## gallium arsenide, Te_As-O_As pair
HSE06 results
pair binding energy (positive means attraction) for O_As^+1 + Te_As^+1 -> (O_As–Te_As)^+2: -0.14 eV

## sinoite (disilicon dinitride oxide), H_i-N_O pair
PBE0 results
pair binding energy (positive means attraction) for N_O^0 + H_i^+1 -> (N_O–H_i)^+1: 0.77 eV
pair binding energy (positive means attraction) for N_O^-1 + H_i^+1 -> (N_O–H_i)^0: 2.89 eV
pair binding energy (positive means attraction) for N_O^-1 + H_i^-1 -> (N_O–H_i)^-2: -0.52 eV

## cassiterite (tin dioxide), Zn_Sn-Ga_Sn pair
HSE06 results
pair binding energy (positive means attraction) for Ga_Sn^-1 + Zn_Sn^-1 -> (Ga_Sn–Zn_Sn)^-2: 0.14 eV
pair binding energy (positive means attraction) for Ga_Sn^-1 + Zn_Sn^-2 -> (Ga_Sn–Zn_Sn)^-3: -0.72 eV

## zinc-blende SiGe, Va_Si-Sb_Si pair, ordered alloy phase
HSE06 results
remark: Sb_Si–v_Si(+1) can rearrange into a lower defect; Sb_Si–v_Si can rearrange into a lower defect
pair binding energy (positive means attraction) for Sb_Si^+1 + Va_Si^0 -> (Sb_Si–Va_Si)^+1: 0.39 eV